La on Hf's site next to Sn on Hf's site in monoclinic HfO2 [P21/c] (in its lowest form at each charge) was studied in HSE06 hybrid DFT (remark: the pair may not be bound; not checked against measurements), where its trace of the relaxation volume tensor for q = -3, E$_F$ at the VBM equals 32.7 Å^3, its V$_{rel}$ (q = -3, E$_F$ = CBM) equals 32.5 Å^3, its biaxial strain coefficient of the formation energy ((001) plane, tensile strain positive) in charge state -3, Fermi energy at the valence-band maximum equals -467 meV/% and its formation energy change per unit tensile strain under [100] uniaxial stress, q = -3, E$_F$ at the valence band maximum equals -286 meV/%. Within ωB97X-D3(BJ), the gas-phase adduct of Al(CH$_3$)$_2$Cl with PH$_3$ preceding protonolysis to Al(CH$_3$)(PH$_2$)Cl and CH$_4$ (singlet) is found to have a hydrogen–carbon distance for the bond that the reaction forms of 3.90 Å and a Mayer bond order (MBO) of the H–C bond created during the reaction of 0.00. Ru replacing Cd (Ru$_{Cd}$) in zincblende CdTe (net spin 1 μB at charge +1 and 2 μB at charge 0, in a metastable form at charge 0) was studied in HISS (remark: a lower electronic state was found), where its ΔQ in the one-dimensional configuration coordinate diagram (+1/0) equals 6.20 amu^½ Å and its peak atomic displacement for the +1/0 charge-state pair equals 0.24 Å. Within GGA-PBEsol, the Co impurity on the (111) surface of Rh [Fm-3m, No. 225] (unreconstructed, with the B step (close-packed, with a triangular microfacet), on the vicinal (332) surface with terraces 12.3 Å wide, one Co per 8.0 Å of step, with Co in place of a top-layer Rh atom in the terrace's middle) (remark: converged only to about 0.04 eV) is found to have a ΔΦ relative to the clean surface of 0.08 eV. a ferroelectric Pca2_1 Hf$_{0.5}$Zr$_{0.5}$O$_2$(111) film sandwiched between Ru(0001) electrodes under short-circuit conditions (6 cation planes thick, ordered alloy, hcp Ru strained to fit the film, abrupt single-domain model, polarization counted from cubic fluorite, with Ta in place of the metal of the electrode's first plane at its top interface, polarized toward the top interface) was studied in RPBE on r2SCAN+rVV10 geometries (remark: the same calculation in HSE06 missed its lab check; the film became distorted at an interface), where its electron SBH at the interface on the tail side of the polarization vector equals 1.57 eV, its n-type SBH (polarization into the interface) equals 1.08 eV, its hole barrier height for polarization directed away from the interface equals 2.56 eV and its depth of the valence-band maximum below the electrode Fermi level (P toward the interface) equals 3.05 eV. the gas-phase dissociation NbCl5(NHMe2)⁺ (in loosely held pieces) → NbCl5⁺ + HNMe2 was studied in ωB97M-V//ωB97X-D3(BJ) (remark: not checked against measurements), where its energy of dissociation at 0 K equals 2.56 eV. SiH$_3$N(CH$_3$)$_2$* ⟶ SiH$_2$N(CH$_3$)$_2$* + H* on a 17.7 nm⁻² Pt-precovered, Si-terminated PtSi(011) surface (b < a < c) (1.58 nm² cell) was studied in r2SCAN+rVV10//rev-vdW-DF2 (remark: the same calculation in rev-vdW-DF2 missed its lab check on clean surfaces' barriers; the saddle has no imaginary mode on a rigid slab; it binds differently on the clean surface), where its transition-state energy relative to that on the clean surface, both referenced to the gas phase equals -0.18 eV. Within DD-PBE0 on HSE06 geometries, a defect pair of Fe replacing Ga and Li replacing Ga (Fe$_{Ga}$–Li$_{Ga}$) in beta-Ga$_2$O$_3$ [C2/m, No. 12] (charge 0, spin 5/2, on the Ga site with 4 O at a mean 1.84 Å and the Ga site with 6 O at a mean 2.00 Å, about C1 symmetry, nucleus: O with 2 Ga at 1.83 to 1.98 Å and 1 Fe at 1.94 Å, 1.94 Å from the atom with the most spin) is found to have an a$_{iso}$(¹⁷O) of -12.9 MHz, a ¹⁷O anisotropic hfi parameter (A∥ − a)/2 of -1.90 MHz, a ¹⁷O C$_Q$ of 5.15 MHz and an atomic spin population (Voronoi partitioning) of 0.115 electrons. Within HSE06 ΔSCF on r2SCAN+rVV10 geometries, a C atom (in C2H6N; bonded to 3 H and N; one of 2 alike) of reacted Sn(NMe2)4 (split into C6H18N3Sn (on Ge and Si) and C2H6N (on Si)) on pristine Si$_{0.5}$Ge$_{0.5}$(100) with buckled dimers in a p(2×2) arrangement (coverage 0.82 per nm²) (remark: not checked against measurements; one random arrangement of the alloy; other products may be lower) is found to have a C 1s core-level shift relative to C bonded to 3 H and N in gas-phase Sn(NMe2)4 of -0.65 eV. Within PBEsol ΔSCF on r2SCAN+rVV10 geometries, a surface Si atom (bonded to 2 Si and 3 Ti, and to S of the adsorbate; 0.1 Å below the adsorbate-free surface's top heavy atom) beside reacted SOCl2 (split into S (on Si and Ti), O (on Si and Ti) and 2 × Cl (on Ti)) on clean (001) face of TiSi$_2$ in the C54 structure (coverage 0.64 per nm²) (remark: its lab check passed, but had no case like this; the thin slab distorts; the surface is metastable, as it has a lower form; other products may be lower) is found to have a Si 2p3/2 core-level binding energy (CLBE, Fermi-level reference, aligned to one measured peak) of 99.80 eV and a Si 2p3/2 chemical shift referenced to the substrate's own Si 2p3/2 line of 0.65 eV. Within HSE06 hybrid DFT, La on Zr's site next to N on O's site in monoclinic ZrO2 [P21/c] (charge -1, spin 1/2, on the O site with 4 Zr at a mean 2.21 Å, about C1 symmetry, nucleus: Zr with 6 O at 2.05 to 2.36 Å and 1 N at 2.19 Å, 2.19 Å from the atom with the most spin) (remark: this charge is never the stable one) is found to have an e²qQ/h (⁹¹Zr) of -30.8 MHz, a quadrupolar asymmetry parameter η$_Q$ of 0.34, an atomic spin population (Voronoi partitioning) of -0.004 electrons, a l = 0 projected spin population in the atom's PAW sphere of -0.002 electrons, an integrated d spin density inside the atomic PAW sphere of -0.004 electrons and a f-projected spin magnetization within the atom's PAW sphere of 0.001 electrons. An In atom (bonded to 6 O; 3.99 Å from the defect) at an O vacancy with one H 4.1 Å away (charge +1; as H on metal; the missing O was bonded to 4 In; the metals nearest to the vacant site are In at 2.2 Å, In at 2.3 Å, In at 2.5 Å, In at 2.7 Å and Zn at 2.9 Å) in amorphous InZnO_x (In/Zn = 5/1) was studied in r2SCAN meta-GGA (remark: such values missed their lab check, which had only other elements; a learned potential made the glass), where its ¹¹⁵In NQCC (C_Q) equals -103 MHz and its η$_Q$ equals 0.85. An O atom (bonded to 1 H at 1.00 Å and 2 Al at 1.80 to 1.83 Å; bonded to the added H; 2.0 Å into the amorphous Al2O3 from the interface) at an O vacancy with added 2 H (charge +4; 0.3 Å into the amorphous In3GaZn2O8 from the interface) in a stack of a-Al$_2$O$_3$/a-In$_3$GaZn$_2$O$_8$ stack was studied in r2SCAN ΔSCF on HSE06 geometries (remark: atoms' shifts narrowly missed their lab check; one small model of the interface; includes a wider rearrangement of the stack; an unsure alignment; the passivant doesn't stay bonded at the defect; a lower structure may be missing), where its O 1s core-level shift with respect to the mean binding energy in the interior of a-Al$_2$O$_3$ without the defect equals 2.35 eV. Within HSE06 ΔSCF on r2SCAN+rVV10 geometries, a Mo atom (in a molecule with no bond to the surface; bonded to 12 C) of intact adsorbed Mo(C6H6)2 on amorphous Al2O3 with 7.2 OH per nm² (coverage 0.90 per nm²) (remark: not checked against measurements; one small patch, and a learned potential made the glass; the surface is metastable, as it has a lower form; less sure for a transition metal in a compound) is found to have a Mo 3d5/2 binding energy shift relative to Mo bonded to 12 C in gas-phase Mo(C$_6$H$_6$)$_2$ of -0.52 eV. Within LAK on r2SCAN geometries, a Zn atom (bonded to 4 O; 3.30 Å from the defect) at an O vacancy holding two H (charge +2; as one H on metal and a hydroxyl; the missing O was bonded to 1 Ga and 3 Zn; nearest metals Zn at 1.7 Å, Zn at 2.0 Å, Zn at 2.9 Å, Ga at 3.0 Å and Zn at 3.1 Å) in amorphous GaZnO_x (Ga/Zn = 1/2) (remark: such values missed their lab check; a learned potential made the glass; includes a lasting rearrangement of the glass) is found to have a ⁶⁷Zn quadrupolar coupling constant C_Q of -25.0 MHz. Within HSE06//r2SCAN+rVV10, the removal of one surface atom as CH2(g) on H-terminated diamond(100)-(2×1), one H per dimer atom, after adsorption of 1.0 HCl per nm² (1.01 nm² cell) (remark: not checked against measurements; a rebuilt layer, which a real surface needn't reach; an upper bound) is found to have a removal energy at the easiest site found, with any ligands taken from the surface of 6.16 eV. Within r2SCAN with a full core hole, an O atom (neighbours In at 2.03 Å (which has 6 O), In at 2.09 Å (5 O), In at 2.16 Å (6 O)) in amorphous In-Ga oxide (In:Ga = 3:1) (defect-free, quenched sample 7, 1 eV broadening, energy scale calibrated to ZnO's measured peak) (remark: such values missed their lab check; a learned potential made the glass) is found to have a X-ray absorption onset E$_{onset}$ at the O K edge (0.25 Mb criterion) of 531.20 eV, an intensity-weighted mean energy of the O K-edge absorption (528–548 eV) of 538.06 eV, a location of the 1st of 3 maxima in the O K-edge absorption cross-section of 533.1 eV, a hν at the 2nd of 3 O K-edge absorption maxima of 537.9 eV and an O K-edge absorption peak energy (3rd of 3 peaks) of 542.4 eV. Within r2SCAN+rVV10, antipolar orthorhombic (Pbca) Hf0.5Zr0.5O2 (clamped to the polar phase's (011) plane at +3% biaxial strain, in its own lowest orientation, one quasi-random Hf16Zr16O64 cell) is found to have a cell volume normalised by the number of cation sites of 34.52 Å^3 and an in-plane film stress, averaged over the two in-plane directions (tensile > 0) of 12.5 GPa. the reaction Sc(Me-amd)3(g) + 13/2 SiCl4(g) → ScSi(s) + 11/2 SiCl2(g) + 3 C2H2(g) + 6 HCN(g) + 15 HCl(g) (Me-amd: N,N'-dimethylacetamidinate) was studied in ωB97M(2) with measured sublimation enthalpies and rev-vdW-DF2's formation energy of the solid (remark: the same calculation in ωB97M-V missed its lab check), where its ΔH$_r$ at 298 K equals 37.72 eV. C substituting for O together with added H near the amorphous SiO$_2$/amorphous InGaZnO$_4$ interface (structural model 2) (3.4 Å into the amorphous InGaZnO4 from interface 2) was studied in r2SCAN meta-GGA (remark: one site in one model; includes a wider rearrangement of the stack; an unsure charge correction; its depth differs with its charge; the passivant doesn't stay bonded at the defect; not checked against measurements), where its E$_b$(H) at E$_F$ = E$_V$ of a-InGaZnO$_4$ (vs. free H atom, E$_b$ > 0 means bound) equals 4.37 eV and its energy released on binding a free H atom, with the Fermi level at mid-gap of amorphous InGaZnO$_4$ equals 3.62 eV. peracetic acid oxidation of the Ge–Ge bond of the Ge model cluster Ge(OH)$_2$F–GeH$_3$ in water (3 further explicit waters, etchant at 1 mol/L, multistep oxidation) was studied in ωB97M-V/SMD//B3LYP-D4 (remark: this method missed its lab check; probably too high, as this functional overestimates saddles with a long O-O bond), where its electronic energy of the third transition state relative to the separated reactants (Ge-O forms, Ge-Ge breaks and O-O breaks) equals 43.9 kJ/mol. Within DD-PBE0 on HSE06 geometries, Y replacing Hf (Y$_{Hf}$) in hafnon (HfSiO$_4$) (charge 0, spin 1/2, about C1 symmetry, nucleus: O with 1 Si at 1.64 Å and 2 Hf at 2.14 to 2.26 Å, 2.66 Å from the atom with the most spin) (remark: the defect's images may have set the spin's place) is found to have an a$_{iso}$(¹⁷O) of -5.39 MHz, a ¹⁷O anisotropic hfi parameter (A∥ − a)/2 of -2.53 MHz, a ¹⁷O C$_Q$ of 3.40 MHz and an atomic spin population (Voronoi partitioning) of 0.013 electrons. Within rev-vdW-DF2, the reaction AlH(CH$_3$)$_2$* → AlH(CH$_3$)* + CH$_3$* on Al-terminated θ-CuAl$_2$(001) precovered with 2.2 hfac per nm² (1.83 nm² cell, hfac: hexafluoroacetylacetonate) (remark: this method puts whole depositions too far uphill; the layer rearranges into a lower form than its reference; the surface itself rearranges; the search may have missed a lower arrangement of the layer) is found to have an energy change of the surface reaction, each species adsorbed on its own of -0.31 eV. Within r2SCAN meta-GGA, wz-CdSe (P6_3mc) with In substituting on 6.25% of the Cd sites, 1.1×10²¹ cm⁻³ (periodic array of neutral dopants, at the undoped r2SCAN+rVV10 lattice, no spin-orbit coupling) (remark: the same calculation in HSE06 missed its lab check) is found to have an electron optical mass parallel to c for the rigid-band host at equal carrier concentration of 0.449 m0 and a m*$_{opt}$ ⊥ c (undoped host, rigid bands, same n) of 0.481 m0.